Computed values

Ir2Ni5Zn (Fmm2); r2SCAN meta-GGA; average QTAIM atomic volume of Ni: 10.6 Å³; average QTAIM atomic volume of Ir: 16.0 Å³; average QTAIM atomic volume of Zn: 10.4 Å³
F6PdSr (R-3m); r2SCAN meta-GGA; formation enthalpy: -2.57 eV/atom
AmCu3S3 (P-31m); r2SCAN meta-GGA; plasma frequency ωp: 1.81 eV; square root of the mean-square Fermi velocity: 2.14 ×10⁵ m/s; ρλ: 34.6 ×10⁻¹⁶ Ω m²; minimum plasma frequency: 1.74 eV; ωp,max: 1.94 eV; product of resistivity and electron mean free path along the most favourable axis: 29.6 ×10⁻¹⁶ Ω m²
SrLaAgTe3 (Pnma); HSE06 hybrid DFT; calculated electronic band gap: 1.61 eV
B4HfMn (Pbam); r2SCAN meta-GGA; absolute value of the nuclear quadrupole coupling constant of manganese: 24.8 MHz; frequency of the uppermost Mn NQR line: 7.26 MHz
SrCdAsI (R-3m); r2SCAN+rVV10; calculated electronic band gap: 1.08 eV
CoSbZn (Pnma); r2SCAN meta-GGA; mean atomic volume: 16.6 Å³ per atom
AuBi2Sr4 (R-3m); r2SCAN+rVV10; bulk modulus B: 33 GPa